Computed values

Compound	Symmetry	Case	Method	Result
Li2ZrS3	C2/m, #12	-	r2SCAN+D4	shear modulus 35 GPa; Young's modulus 86 GPa
Ca2Sn2Bi	Cmmm, #65	without spin polarization	r2SCAN+rVV10	formation energy -0.60 eV per atom
Y2Ru3Ge5	Ibam, #72	-	r2SCAN	net magnetic moment 0.00 μB per atom
ScSbTe	Pnma, #62	-	r2SCAN+rVV10	shear modulus 40 GPa; Young's modulus 101 GPa